{"formula": "Ti6GeSi", "sg": "P-4", "case": "(001) surface", "xc": "r2SCAN meta-GGA", "specific surface energy [J m⁻²]": 2.1}
{"formula": "PdTi11O24", "sg": "P2", "xc": "r2SCAN+U", "crystallographic density Dx [g/cc]": 4.56, "E_hull (compound itself excluded from the hull) [meV atom⁻¹]": 15}